Computed values

* cadmium dibromide (space group R-3m), 2D form, 1 ML: HSE12s effective mass of electrons 0.36 m0
* Al2In3B3P8 (space group P222): MACE-MPA-0 (machine-learned potential) speed of sound (shear waves, polycrystal) 3.049 km/s, θ_D from elastic constants 381.4 K
* NiFeHf6 (space group Fmmm): r²SCAN (remark: doubtful: a missing or small moment may come from starting with too little spin, or none) near-Fermi-level density of states (DOS, window half-width ≈ 0.4 eV) 0.943 states/eV per atom
* Ni7Pd (space group Fm-3m): PBEsol+DMFT largest persistent d-electron local moment in the paramagnet 0.418 μ_B, max. instantaneous d moment 1.047 μ_B